Simulation summary

| crystal | space group | system | method | result |
|---|---|---|---|---|
| InN | #216 | (001) biaxial strain, ε_∥ = -2.4%, ε_⊥ = 0 | DFT (PBE) | strain energy 16.18 meV/atom; average in-plane stress (σ_xx + σ_yy)/2 (tensile > 0) -6.950 GPa |
| Ge7C | #156 | shear strain of +4.5% between the [0001] and [1-100] directions | DFT (PBEsol) | strain energy 5.514 meV/atom; stress in shear 1.927 GPa |
| ordered In0.5Ga0.5N | #156 | (11-20) plane strained biaxially by +1.5% | GFN1-xTB (tight binding) | strain energy 3.340 meV/atom; average in-plane stress (σ_xx + σ_yy)/2 (tensile > 0) 2.364 GPa |
| ordered MoS0.5Se1.5 | #156 | (0001) plane strained biaxially by +0.75% | SevenNet-0+D3(BJ) (machine-learned potential) | strain energy 1.460 meV/atom; average in-plane stress (σ_xx + σ_yy)/2 (tensile > 0) 1.607 GPa |
| TiO2-II | Pbcn | -1.5% biaxial strain in the (001) plane, other dimensions held | PET-OMAD-S (machine-learned potential) | strain energy 7.148 meV/atom; average in-plane stress (σ_xx + σ_yy)/2 (tensile > 0) -7.810 GPa |
| MoW2O9 | #65 | (001) plane strained biaxially by +2.4% | DFT (PBE) | strain energy 22.17 meV/atom; average in-plane stress (σ_xx + σ_yy)/2 (tensile > 0) 9.527 GPa |
| In2Cu2S3Se | #5 | (001) plane strained biaxially by -0.5% | PBE+D3 | strain energy 0.386 meV/atom; average in-plane stress (σ_xx + σ_yy)/2 (tensile > 0) -0.453 GPa |
| AgCrS2 | R3m | -1% biaxial strain in the (0001) plane | PET-OMat-S (machine-learned potential) | strain energy 1.280 meV/atom; average in-plane stress (σ_xx + σ_yy)/2 (tensile > 0) -1.125 GPa |
| KI | #225 | -0.5% uniaxial deformation along [110] | DFT (PBEsol) | strain energy 0.042 meV/atom; σ (uniaxial, tension positive) -0.057 GPa |
| Sn2Ge5Si | P3m1 | +3.38% shear strain between [11-20] and [1-100] | DFT (PBE) | strain energy 3.363 meV/atom; stress in shear 1.197 GPa |
| ordered Si2.75Ge0.25N4 | #1 | -1% uniaxial deformation along [001] | SevenNet-l3i5+D3(BJ) (machine-learned potential) | strain energy 1.047 meV/atom; σ (uniaxial, tension positive) -3.169 GPa |
| Al3PAsSb | #156 | (0001) plane strained biaxially by -4.5% | LAK | strain energy 53.37 meV/atom; average in-plane stress (σ_xx + σ_yy)/2 (tensile > 0) -8.195 GPa |